Q: What does r²SCAN+rVV10//rev-vdW-DF2 give for the reaction AlH2(iPr-amd)* → AlH2* + iPr-amd* on Al-terminated Ni2Al3(10-11) (iPr-amd: N,N'-diisopropylacetamidinate) (remark: this method puts whole depositions too far uphill)?
A: The reaction energy (each species adsorbed separately) is -0.41 eV.

Q: What does r²SCAN+rVV10 give for the reaction O-VO(OiPr)2* → O-VHO(OiPr)* + Me2C=O (β-hydride elimination; following O-H* + VO(OiPr)3 → O-VO(OiPr)2* + iPrOH; the grafted V is bonded to one O of the surface) on hydroxylated (101) surface of α-cristobalite SiO2, 4.9 OH nm⁻², all single silanols (1.63 nm² cell) (remark: not checked against measurements)?
A: The reaction energy (to the separated products) is 2.62 eV, the reaction energy (to the separated products, at the best site found) is 2.45 eV, the reaction energy (to the adsorbed products, before desorption) is 1.68 eV and the desorption energy of the gaseous product is 0.94 eV.

Q: What does r²SCAN+rVV10//rev-vdW-DF2 give for the surface reaction cyclo[CCHCH2CHCHCHCHCH](ads) → cyclo[CCCH2CHCHCHCHCH](ads) + H(ads) on Rh(100) (remark: not checked against measurements)?
A: The reaction energy (each species adsorbed separately) is -0.19 eV.

Q: What does PBE0-D3(BJ) on r²SCAN+rVV10 geometries give for the reaction Al-O + H2O → Al-OH + H-O of one molecule with one Al-O bond in LaAlO3 with an amorphous structure (at one 1.78 Å bond picked as typical, with the attacked Al bonded to 4 O, and the leaving O to 2 Al and 1 La at angles of 114° and 122° to the bond) (remark: the same calculation in r2SCAN+rVV10 missed its lab check on reaction energies; a learned potential made the glass; other bonds change too; the search is unsure in glasses with a metal)?
A: The reaction energy (from the free gas and the empty glass, negative if favourable) is 0.08 eV.

Q: What does rev-vdW-DF2 give for the reaction Al(Me-amd)I2* → AlI2* + Me-amd* on Al/Cu-terminated η2-CuAl(001) (axes b < c < a) (Me-amd: N,N'-dimethylacetamidinate) (remark: this method puts whole depositions too far uphill)?
A: The reaction energy (each species adsorbed separately) is 0.27 eV.

Task: estimate the r²SCAN+rVV10 result for the etch step *TaF + *F → TaF2(g) (the Ta is an adatom, and takes F from the terrace) on Ta(110) with 3.3 F per nm² on its terrace (1.23 nm² cell) (remark: not checked against measurements; the open-shell product is less sure).
Answer: reaction energy (to the separated products) 4.90 eV, desorption energy of the gaseous product 4.71 eV and desorption energy of the gaseous product (from its lowest adsorbed form found) 5.38 eV

Q: What does r²SCAN+rVV10//rev-vdW-DF2 give for the dissociation of adsorbed CH3C(CH2)(CH3)NH2 into adsorbed CH3C(CH)(CH3)NH2 and H on Co(0001) (remark: not checked against measurements)?
A: The reaction energy (each species adsorbed separately) is -0.14 eV.

Q: What does ωB97M-V//r²SCAN+rVV10 give for the reaction BCl2* + H* → BCl* + HCl(g) (elimination from an adsorbed fragment; the group's Cl leaves with the other site's H, and its B atom bonds to that site) at neighbouring atoms of two dimers in one row (Ge-BCl2 and Ge-H) on otherwise H-terminated Ge(001)-(2×1) (2.56 nm² cell) (remark: not checked against measurements)?
A: The reaction energy (to the separated products) is 2.54 eV, the reaction energy (to the adsorbed products, before desorption) is 2.35 eV and the desorption energy of the gaseous product is 0.19 eV.

Q: What does rev-vdW-DF2 give for H loss from CH2CHCH2* to give CH2CCH2* and H* on the Si-terminated (111) facet of NiSi2 already carrying 2.6 Si adatoms per nm² (1.15 nm² cell) (remark: not checked against measurements; the surface itself rearranges)?
A: The reaction energy (each species adsorbed separately) is 0.00 eV.

Task: estimate the optB88-vdW//rev-vdW-DF2 result for deligation of acetylacetonate, Al(acac)(CH3)* → Al(CH3)* + acac*, on Al-terminated NiAl(100) (acac: acetylacetonate) (remark: this method puts whole depositions too far uphill).
Answer: reaction energy (each species adsorbed separately) 0.10 eV

Task: estimate the optB88-vdW//rev-vdW-DF2 result for surface decomposition of MoCl2* to MoCl* + Cl* on the Si termination of Mo5Si3(110) (remark: this method puts whole depositions too far uphill).
Answer: reaction energy (each species adsorbed separately) 0.20 eV

Q: What does RPBE//rev-vdW-DF2 give for acac_ad + H2O2_ad → Hacac_ad + OOH_ad on the (111) surface of Pt (Hacac: acetylacetone (enol), acac: acetylacetonate) (remark: not checked against measurements)?
A: The reaction energy (each species adsorbed separately) is 0.10 eV.

Task: estimate the r²SCAN+rVV10 result for the ligand transfer F* + SiCl4 → Cl* + SiFCl3, which hands Cl to a top Zr atom (originally bonded to 6 F; already with 2 Cl in place of as many F) on β-ZrF4 (100) facet (1.54 nm² cell) (remark: not checked against measurements; other bonds change too).
Answer: reaction energy (from the separated reactants to the separated products) -0.25 eV

Task: estimate the r²SCAN+rVV10//rev-vdW-DF2 result for the dissociation of HCO* into CO* and H* on the Si-terminated HfSi(210) surface (lattice parameters b < c < a) (remark: not checked against measurements).
Answer: reaction energy (each species adsorbed separately) 0.24 eV

Task: estimate the optB88-vdW//rev-vdW-DF2 result for CH3CH2OH(ads) → CH2CH2OH(ads) + H(ads) on Ir(111) at a Cl precoverage of 7.8 nm⁻² (1.03 nm² cell) (remark: not checked against measurements; the layer rearranges into a higher form than its reference, and a lower one may exist; the search may have missed a lower arrangement of the layer).
Answer: reaction energy (each species adsorbed separately) 0.96 eV

Q: What does rev-vdW-DF2 give for HI(ads) → H(ads) + I(ads) over Ru(0001) at 5.9 nm⁻² C2H5 precoverage (1.02 nm² cell) (remark: not checked against measurements)?
A: The reaction energy (each species adsorbed separately) is -2.12 eV.

Task: estimate the optB88-vdW//rev-vdW-DF2 result for formation of cyclo[CH(Si)CHCHCHCH]* and Cl* from cyclo[CH(SiCl)CHCHCHCH]* on the Ti5Si3(0001) facet with Si/Ti termination (remark: not checked against measurements; the program warned about an electronic state).
Answer: reaction energy (each species adsorbed separately) -1.31 eV

Q: What does rev-vdW-DF2 give for the dissociation of adsorbed CH3CH2CHC into adsorbed CH3CHCHC and H on Mo/Si-terminated tetragonal MoSi2(110) (remark: not checked against measurements)?
A: The reaction energy (each species adsorbed separately) is 0.05 eV.

Q: What does r²SCAN+rVV10 give for the reaction O-H* + O-Hf(OH)3* → (O)2Hf(OH)2* + H2O (condensation; following O-H* + HfCl4 → O-HfCl3* + HCl and then O-HfCl3* + H2O → O-HfCl2(OH)* + HCl and then O-HfCl2(OH)* + H2O → O-HfCl(OH)2* + HCl and then O-HfCl(OH)2* + H2O → O-Hf(OH)3* + HCl; the grafted Hf is bonded to one O and two OH of the surface) on hydroxylated α-Al2O3(0001), with 15.3 bridging OH per nm² (1.37 nm² cell) (remark: not checked against measurements)?
A: The reaction energy (to the separated products, at the best site found) is 1.10 eV.

Q: What does RPBE//rev-vdW-DF2 give for the dissociation of adsorbed SiH2Cl2 into adsorbed SiH2Cl and Cl on the Co/Si-terminated CoSi2(110) surface (remark: not checked against measurements)?
A: The reaction energy (each species adsorbed separately) is -0.64 eV.

Q: What does r²SCAN+rVV10 give for the reaction Zn-O + HF → Zn-F + H-O of one molecule with one Zn-O bond in ZnSnO3 with an amorphous structure (lowest found in a search over such bonds) (remark: this method missed its lab check on reaction energies; a learned potential made the glass; the search is unsure in glasses with a metal; the attacked bond doesn't fully break; includes a lasting rearrangement of the glass)?
A: The reaction energy (from the free gas and the empty glass, negative if favourable) is -1.72 eV.

Task: estimate the rev-vdW-DF2 result for the reaction SiHCl3* → SiHCl2* + Cl* on Si-terminated Mo3Si(110) precovered with 5.9 I per nm² (1.35 nm² cell) (remark: not checked against measurements; an adsorbed state may be short-lived).
Answer: reaction energy (each species adsorbed separately) 1.59 eV

Task: estimate the HSE06-D3(BJ)//r²SCAN+rVV10 result for the etch step F(g) → F (on its neighbour Si), with the surface's Si-Si parted (the first reaction of F• near the Ge-Si back bond of (*Ge)(*Si)(*SiF)GeF) on Si0.5Ge0.5(100)-(2×1), with one F on each dimer atom (near the site: one Si atom starts bonded to Si at 2.34, Si at 2.37, Si at 2.37, Ge at 2.40 Å, 1.22 nm² cell) (remark: not checked against measurements; one random arrangement of the alloy).
Answer: reaction energy (from the separated reactants to the product) -3.15 eV

Task: estimate the RPBE//rev-vdW-DF2 result for the elementary step SiH3CH3* → SiH2CH3* + H* on the Co/Si-terminated CoSi(100) surface precovered by 3.2 Me-amd nm⁻² (1.56 nm² cell, Me-amd: N,N'-dimethylacetamidinate) (remark: not checked against measurements; it may split as it lands; the layer rearranges into a lower form than its reference; the layer has a lower arrangement that the search missed).
Answer: reaction energy (each species adsorbed separately) -0.07 eV

Task: estimate the r²SCAN+rVV10//rev-vdW-DF2 result for the reaction Hf(CH3)2Cp2* → Hf(cyclo[CCHCHCHCH])(CH3)2(Cp)* + H* on Hf/N-terminated HfN(100) (remark: this method puts whole depositions too far uphill; an adsorbed state has a lower form, perhaps behind a barrier).
Answer: reaction energy (each species adsorbed separately) -2.30 eV

Task: estimate the RPBE//r²SCAN+rVV10 result for the etch step *NiCl + *Cl → NiCl2(g) (the Ni is an adatom, and takes Cl from the terrace) on Ni(111) with 1.2 Cl/nm² on the terrace (0.83 nm² cell) (remark: not checked against measurements).
Answer: reaction energy (to the adsorbed products, before desorption) -0.21 eV

Task: estimate the rev-vdW-DF2 result for the reaction (Cp)* → cyclo[CCHCHCHCH]* + H* on Al-terminated RuAl(100) precovered with 3.7 I per nm² (1.07 nm² cell) (remark: not checked against measurements).
Answer: reaction energy (each species adsorbed separately) 0.60 eV

Q: What does rev-vdW-DF2 give for the reaction Ti(N(CH3)2)3(Cp)* → Ti(CH3NCH2)(N(CH3)2)2(Cp)* + H* on Si-terminated C49-TiSi2(021) (axes a < c < b) (remark: this method puts whole depositions too far uphill)?
A: The reaction energy (each species adsorbed separately) is -0.31 eV.

Task: estimate the rev-vdW-DF2 result for scission of Al(CH3)I2* into AlI2* and CH3* on Al-terminated ZrAl3 (110) in the D0₂₃ (ZrAl3-type) structure (remark: this method puts whole depositions too far uphill).
Answer: reaction energy (each species adsorbed separately) 0.00 eV

Task: estimate the HSE06-D3(BJ)//r²SCAN+rVV10 result for the reaction O-H* + WCl5 → O-WCl4* + HCl (first ligand exchange) on hydroxylated m-HfO2(-111), OH_t = 2.3 nm⁻² and OH_br = 2.3 nm⁻² (t = terminal, br = bridging) (1.31 nm² cell) (remark: not checked against measurements; a surface atom is also pulled from its site).
Answer: reaction energy (from the separated reactants to the separated products, at the best site found) -2.78 eV

Task: estimate the RPBE//rev-vdW-DF2 result for the reaction CHCHCHCHCCH* → CHCCHCHCCH* + H* on W(110) (remark: not checked against measurements).
Answer: reaction energy (each species adsorbed separately) -1.23 eV

Task: estimate the RPBE//rev-vdW-DF2 result for the reaction C2H2* → 2 CH* on Al/Cu-terminated θ-CuAl2(101) (remark: not checked against measurements).
Answer: reaction energy (each species adsorbed separately) 1.03 eV